rev-vdW-DF2 with HSE06 band edges predicts that the point defect Pd_{In} in zinc-blende indium monophosphide (chemical potentials referenced to the elemental phases) (remark: not checked against measurements) has an E_form (EF at midgap) of 1.58 eV and a ground-state defect charge for EF − EV = Eg/2 of 0.00 e.
r²SCAN+SOC + Boltzmann transport with a constant mean free path gives sudburyite (PdSb) [P63/mmc] (r2SCAN structure) (remark: the same calculation in r2SCAN missed its lab check) a Hall carrier concentration nH at 295 K (from the magnitude of the mean RH) of 6.95 ×10²² cm⁻³ and a Hall mobility at 295 K divided by the mean free path in nm of 0.851 cm² V⁻¹ s⁻¹.
HSE06 predicts that a Si atom (bonded to 4 O at 1.60 to 1.63 Å; 5.0 Å into the amorphous SiO2 from the interface) in a stack of all-amorphous SiO2-on-InGaZnO4 stack (remark: one small model of the interface) has a q_IAO(Si) in the ground state of 1.85 e.
PBEsol + non-self-consistent spin-orbit coupling on rescaled r²SCAN geometries gives a free-standing 0.62 nm diameter [100] nanowire of TaAs [I41md] (6 atoms per repeat, as Ta3As3, 300 K, current along the wire) (remark: not checked against measurements) a ballistic electrical conductance for a chemical potential shift of -0.2 eV of 4.95 G₀, a ballistic electrical conductance for a chemical potential shift of -0.1 eV of 4.26 G₀, a ballistic electrical conductance for a chemical potential shift of +0.1 eV of 4.84 G₀ and a ballistic electrical conductance for a chemical potential shift of +0.2 eV of 4.01 G₀.
BEEF-vdW on rev-vdW-DF2 geometries gives an ordered monolayer of the silanetriol C8H20O3Si (O-H* + R-Si(OH)3 → O-Si(OH)2R* + H2O, R = octyl) on (101)-oriented α-cristobalite SiO2 with 4.9 × 10¹⁴ single ≡Si-OH groups per cm² (packing density 4.9 molecules/nm², 2 per supercell) (remark: this kind of calculation missed its lab check; such changes were mostly too negative; the silanes aren't cross-linked) a ΔWF upon coating (vacuum-level offset, band bending not included) of -0.21 eV.
rev-vdW-DF2 gives CF2 on clean TiN(100) (coverage 0.86 × 10¹⁴ cm⁻², molecular state) (remark: the same calculation in r2SCAN+rVV10 missed its lab check) a binding energy to the surface (negative if bound) of -2.17 eV.
rev-vdW-DF2 + harmonic transition-state theory gives inward F diffusion at Al(111) (2.0 F/nm², most stable surface site → most stable subsurface site within the top 2.15 Å) (remark: not checked against measurements; has an imaginary mode, so a lower structure may lie near) a log₁₀ rate constant (s⁻¹) at 200 °C of -6.4, a log₁₀ rate constant (s⁻¹) at 300 °C of -3.2 and a log₁₀ rate constant (s⁻¹) at 400 °C of -0.9.
LAK on r²SCAN geometries gives an O atom (bonded to 1 Ga and 2 Zn; to 1 Ga and 3 Zn without the defect; 1.60 Å from the defect) at interstitial H (charge -1; as a hydroxyl; nearest metals Ga at 2.2 Å, Zn at 2.4 Å, In at 2.7 Å, Ga at 2.8 Å and Zn at 2.9 Å) in low-density a-InGaZnO4 (ρ = 5.53 g/cm³) (remark: such values missed their lab check; a learned potential made the glass; metals trap two of the electrons, and in HSE06 such forms are almost never as stable as charge +1; includes a lasting rearrangement of the glass) a ¹⁷O quadrupolar coupling constant C_Q of -2.74 MHz.
r²SCAN+rVV10 with HSE06 band edges gives the point defect Ru_{Mo} in 2H-molybdenum(IV) telluride [P63/mmc] (remark: a charge may not be stable) a highest thermodynamically stable charge state of 2 e.
r²SCAN+rVV10 predicts that a surface Si atom (bonded to H and 2 Si, and to C of the adsorbate; 1.4 Å below the adsorbate-free surface's top heavy atom) beside reacted acetic acid (inserted into a surface Si-Si bond) on OH- and H-passivated Si(100)-2×1 (one of each per dimer, OH lining one side of the row and H the other) (coverage 0.85 × 10¹⁴ cm⁻²) (remark: other products may be lower) has a d_Si-H of 1.49 angstrom, a Si-Si bond length (min) of 2.34 angstrom, a longest Si–Si bond length of 2.36 angstrom and a Si–C(ads) bond length of 1.95 angstrom.
RPBE//rev-vdW-DF2 predicts that the elementary step *PO → *O + *P on Co(0001) (remark: not checked against measurements) has a ΔE of reaction with adsorbates at infinite separation of 0.00 eV.
transition-state theory on r²SCAN+rVV10 (no better than guessing on published processes) predicts that the initial uptake of MoO2Cl2 after the inhibitor 3-hexyne (100 Pa; a layer with a one-molecule gap in each cell wherever it stays) on bare Mo(110) vs. hydroxylated monoclinic ZrO2(-111) (4.5 bridging OH nm⁻²) (precursor supplied at 10 Pa) (remark: this method missed its lab check on sticking probabilities; first steps on ideal surfaces, not a film's selectivity; this approach missed its lab check on selectivity; uptake on Mo(110) may be too high; uptake on ZrO2 is rough) has a log10[uptake rate on Mo(110) / uptake rate on ZrO2] at 250 °C of 0.0, a log10[uptake rate on Mo(110) / uptake rate on ZrO2] at 400 °C of 0.0 and a log10[uptake rate on Mo(110) / uptake rate on ZrO2] at 550 °C of 0.0.
rev-vdW-DF2 gives Hf(HI)(NH)I2/HfN(100) with mixed Hf/N termination (remark: this method missed its lab check; the program warned about an electronic state) a ΔE_form (ref. Hf(s), HI(g), NH3(g), H2(g)) of -6.75 eV.
ωB97M-V/SMD//B3LYP-D4 gives the aqueous-phase reaction in which HO2⁻ oxidizes the Ge-Ge bond of the germanium model cluster Ge(GeH3)3-GeH3 (multistep oxidation in 1 M etchant with 3 extra explicit solvent waters) (remark: this method missed its lab check; no saddle was found, so a constrained structure stands in for it) an electronic energy of the first transition state relative to the separated reactants (Ge-O forms and Ge-Ge breaks) of 14.0 kJ/mol.
r²SCAN-D4/SMD//B3LYP-D4 gives the splitting of Si(OSiH3)F2-OSiH3 (SiO2 model cluster) at the Si–O bond by H2O2 (its O–O bond remaining unbroken) under aqueous conditions (3 additional explicit H₂O, etchant at 1 mol L⁻¹, associative reaction path) (remark: this method missed its lab check; in ωB97M-V/SMD it lies below a neighboring minimum, so is no barrier from that side) a G(TS1) − G(separated reactants) for Si–O bond formation with H transfer at 25 °C of 39.3 kJ mol⁻¹.
BEEF-vdW on rescaled rev-vdW-DF2 geometries predicts that the IrAl(110) slab with one O atom substituted at the Al site 2.2 Å below its Al/Ir-terminated surface (O shifts off the site during geometry optimization) (remark: the same calculation in rev-vdW-DF2 missed its lab check on pure metals; metastable, as the impurity lies over 1 eV lower away from the site) has a reaction energy for substituting O for Al, consuming H2O(g) and releasing H2(g) and Al(s) of 6.14 eV.